Calculated properties

crystal & symmetry & functional & result \\
\hline
Be2P2Sr & P-3m1 & PET-OMAD-S+D3(BJ) (machine-learned potential) & shear modulus (Hill average) 58.51 GPa; Young's modulus (Hill average) 142.8 GPa; elastic constant C11 171.9 GPa; elastic constant C12 31.36 GPa; elastic constant C13 44.11 GPa; elastic constant C33 183.4 GPa \\
Ba2O6PtTi & Fm-3m & DFT-PBEsol & shear modulus (Hill average) 95.94 GPa; Young's modulus (Hill average) 244.7 GPa; elastic constant C11 314.6 GPa; elastic constant C12 115.1 GPa; elastic constant C44 93.49 GPa \\